rev-vdW-DF2 run on N in place of one Ti atom 2.2 Å below the TiN(100) surface, N relaxes off the site (remark: this method missed its lab check on pure metals) finished: substitution energy (N taken from gaseous NH3 minus 3/2 H2, Ti returned to solid Ti) = 5.22 eV
rev-vdW-DF2 run on Ru in place of one Ti atom in the top plane of the Si/Ti-terminated C54-TiSi2(131) surface, axes a < b < c (remark: this method missed its lab check on pure metals) finished: substitution energy (Ru taken from solid Ru, Ti returned to solid Ti) = -0.40 eV, segregation energy (from the like site 4.6 Å deep, negative if this site is favored) = -0.77 eV
rev-vdW-DF2 run on one H atom filling a single Mo vacancy 3.1 Å beneath the Si-terminated (112) facet of tetragonal-phase MoSi2, H sits at the side of the vacancy, whose formation is included (remark: this method missed its lab check on pure metals) finished: substitution energy (H taken from gaseous ½ H2, Mo returned to solid Mo) = 3.35 eV, segregation energy (from the like site 5.0 Å deep, negative if this site is favored) = -0.50 eV
r2SCAN+rVV10 on rescaled rev-vdW-DF2 geometries run on single Mg_Si defect 1.5 Å beneath the Si-terminated IrSi(011) surface, axes b < a < c (remark: the same calculation in rev-vdW-DF2 missed its lab check on pure metals) finished: substitution energy (Mg taken from solid Mg, Si returned to solid Si) = 1.83 eV
RPBE on rescaled rev-vdW-DF2 geometries run on substitutional Ni at the Si site 4.4 Å below the Co/Si-terminated CoSi(100) surface (remark: the same calculation in rev-vdW-DF2 missed its lab check on pure metals; the clean slab may be magnetic) finished: substitution energy (Ni taken from ferromagnetic solid Ni, Si returned to solid Si) = 1.55 eV
rev-vdW-DF2 run on Ni in place of one Al atom 2.2 Å below the Al/Ir-terminated IrAl(110) surface (remark: this method missed its lab check on pure metals) finished: substitution energy (Ni taken from ferromagnetic solid Ni, Al returned to solid Al) = 2.26 eV, segregation energy (from the like site 4.4 Å deep, negative if this site is favored) = -0.05 eV
rev-vdW-DF2 run on Zn substituting for one Mo atom at a depth of 4.1 Å in Si-terminated Mo3Si(110) (remark: this method missed its lab check on pure metals) finished: substitution energy (Zn taken from solid Zn, Mo returned to solid Mo) = 1.67 eV
RPBE on rescaled rev-vdW-DF2 geometries run on substitutional Co at a site 2.1 Å below the Ru(0001) surface (remark: the same calculation in rev-vdW-DF2 missed its lab check on pure metals; its moment differs between functionals, so its structure may too) finished: substitution energy (Co taken from ferromagnetic solid Co, Ru returned to solid Ru) = 0.39 eV
RPBE on rescaled rev-vdW-DF2 geometries run on single Ru_Si defect 5.6 Å beneath the Si-terminated ZrSi2(021) surface, axes c < a < b, Ru relaxes off the site (remark: the same calculation in rev-vdW-DF2 missed its lab check on pure metals) finished: substitution energy (Ru taken from solid Ru, Si returned to solid Si) = 1.51 eV
RPBE on rescaled rev-vdW-DF2 geometries run on Hf substituting for one Ti atom at a depth of 1.3 Å in Al-terminated Al3Ti(110) (remark: the same calculation in rev-vdW-DF2 missed its lab check on pure metals) finished: substitution energy (Hf taken from solid Hf, Ti returned to solid Ti) = 0.09 eV
PBEsol on r2SCAN geometries run on substitutional Hf on the Ti site in amorphous Ti42C17N41, mean over sites (remark: not checked against measurements; a learned potential made the glass) finished: substitution energy (against bulk Hf and bulk Ti) = 0.19 eV
BEEF-vdW on rescaled rev-vdW-DF2 geometries run on Ta-substituted NiAl(110) (one Al replaced in the terminating Al/Ni plane) (remark: the same calculation in rev-vdW-DF2 missed its lab check on pure metals) finished: substitution energy (Ta taken from solid Ta, Al returned to solid Al) = 1.52 eV, segregation energy (from the like site 4.2 Å deep, negative if this site is favored) = 0.12 eV